Simulation summary

DFT-r2SCAN run on SnSe2 (#4) finished: mean distance from the Se site to its 2 nearest neighbours = 2.560 Å
DFT-r2SCAN run on InAlSe2 (#12) finished: mean distance from the Se site to its 2 nearest neighbours = 2.386 Å